formula	space group	system	theory	result
Hf2ZrPb	Cmcm	(001) facet	r2SCAN	work function 4.08 eV
SbS	P-3m1	-	optB86b-vdW	volume per atom 25.4 Å³ per atom
rock-salt BaTe	Fm-3m	-	r2SCANh	computed energy band gap 2.48 eV
TaAu3	Pm-3m	-	r2SCAN	spin polarization of the current (negative for minority spin) 0.00 %; lowest Drude plasma frequency in any crystal direction 2.46 eV; maximum directional plasma frequency ω_p,max 2.46 eV; resistivity–mean free path product 19.2 10⁻¹⁶ Ω m²; (ρλ)_min (best transport axis) 19.2 10⁻¹⁶ Ω m²; highest ρλ among the transport axes 19.2 10⁻¹⁶ Ω m²